Computed values

[r²SCAN with semicore states] a-InGaZnO4 (cooling rate 3 K/ps), O atom (bonded to 1 Ga and 3 Zn at 1.88 to 2.13 Å), sample 8, generated by quenching, no defect introduced (remark: such values missed their lab check; a learned potential made the glass): ¹⁷O QCC (C_Q) = 2.43 MHz